Calculated properties

Compound; Symmetry; Method; Result
Na6GeSO8; #141; GGA-PBEsol; average electron effective mass 0.50 m0
IrRu4V5; #123; r²SCAN; volume per atom 13.5 A^3/atom